Simulation summary

Within r2SCAN+rVV10, the Sc2Si2O7(111)–Pt3Sn(111) interface is found to have an equilibrium interfacial distance d_0 of 2.33 Å. Pbca HfO2(010) on R-3m Sr3P2O8(01-12) was studied in r2SCAN+rVV10 with HSE06 band edges, where its VBO (HfO2 − Sr3P2O8) equals -0.31 eV and its CBO (HfO2 − Sr3P2O8) equals -1.84 eV. the NiSi2/Si(110) contact, with segregated Li was studied in r2SCAN with HSE06 band edges (remark: this method failed its lab check), where its E_c − E_F at the interface equals 0.43 eV and its E_F − E_v at the interface equals 0.69 eV. Within HSE06 + spin-orbit coupling, the In0.625Ga0.375As0.9375P0.0625/In0.875Al0.125As0.375P0.625 heterojunction on a (001) InP substrate is found to have a CBO (In0.875Al0.125As0.375P0.625 − In0.625Ga0.375As0.9375P0.0625) of 0.335 eV, a VBO (In0.625Ga0.375As0.9375P0.0625 − In0.875Al0.125As0.375P0.625) of 0.291 eV, a computed bandgap of In0.625Ga0.375As0.9375P0.0625 of 0.595 eV and a computed bandgap of In0.875Al0.125As0.375P0.625 of 1.221 eV. Within r2SCAN with HSE06 band edges, Nb3Ga on HfO2 (remark: a learned potential made the glass; doubtful) is found to have an E_F − E_v at the interface of 4.077 eV. Within HSE06 + spin-orbit coupling, Ge/Zn0.625Cd0.375S on Ge(110) (remark: this method failed a lab check: barrier for electrons) is found to have a CBO (Zn0.625Cd0.375S − Ge) of -0.172 eV. Within r2SCAN+rVV10 with HSE06 band edges, CaF2(111) (Fm-3m) on Zn2V2O7(110) (C2/m) is found to have a VBO (CaF2 − Zn2V2O7) of -2.39 eV and a CBO (CaF2 − Zn2V2O7) of 3.65 eV. Within a dielectric-dependent hybrid + spin-orbit coupling, the AgNbO3/YInO3 heterojunction on a (001) YInO3 substrate is found to have a VBO (AgNbO3 − YInO3) of 0.687 eV, a computed bandgap of AgNbO3 of 2.229 eV and a computed bandgap of YInO3 of 4.797 eV.